Calculated properties

| crystal | space group | method | remark | energy of mixing from CdGeP2 and PbGeP2 in the I-42d structure [meV/atom] |
|---|---|---|---|---|
| CdPbGe2P4 | I-4 | HSEsol | doubtful: the cell and its end members may not have kept one structure | 83.55 |